Calculated properties

Crystal	Space group	Case	Theory	Remark	γ_surf [J/m2]
Sn4MgTe5	R-3m	(11-20) surface, 4.4 Å film	HSE	doubtful: it includes the strain energy of another functional's geometry	0.12
SrScSn	P4/nmm	(100) surface, 4.8 Å film	r²SCAN+SOC	doubtful: it includes the strain energy of another functional's geometry	0.81
PtHf6P2	P-62m	(10-10) surface, 19.0 Å film	MS-B86bl	doubtful: it includes the strain energy of another functional's geometry	1.66
Pd2B	Pnnm	(110) surface, 6.9 Å film	PET-OMat-S (machine-learned potential)	-	1.22
NbAsO5	P4/n	(100) surface, 16.5 Å film	optB86b-vdW	doubtful: it includes the strain energy of another functional's geometry	1.22
Y2HfN3	I4/mmm	(110) surface, 9.5 Å film	MS1	doubtful: it includes the strain energy of another functional's geometry	1.00
PdPtTe2Se2	Pc	(010) surface, 6.5 Å film	rVV10	doubtful: it includes the strain energy of another functional's geometry	0.32
Cd2Rb2SSe2	C2/m	(110) surface, 8.1 Å film	GGA-PBEsol	-	0.30
NiSeS	P2_13	(001) surface, 5.7 Å film	HISS	doubtful: it includes the strain energy of another functional's geometry	-0.58
Hg3SnS4	I-42m	(100) surface, 6.0 Å film	PET-OMat-S (machine-learned potential)	-	0.11
RhMg2Sr	Cmcm	(001) surface, 12.0 Å film	HSE	doubtful: it includes the strain energy of another functional's geometry	0.72
Ti2CAs	R-3m	(11-20) surface, 4.8 Å film	HSE	doubtful: it includes the strain energy of another functional's geometry	2.10
K5AuI4	I4/mmm	(110) surface, 13.9 Å film	r²SCAN+D3(BJ)-ATM+SOC	doubtful: it includes the strain energy of another functional's geometry	0.16
SnIn2AgSr	I4mm	(100) surface, 6.9 Å film	HSE	doubtful: it includes the strain energy of another functional's geometry	0.60
CuZn3Ga	Cmcm	(010) surface, 11.5 Å film	optPBE-vdW	doubtful: it includes the strain energy of another functional's geometry	0.90
Cu3Pt	I4/mmm	(100) surface, 5.6 Å film	rev-vdW-DF2	doubtful: it includes the strain energy of another functional's geometry	1.98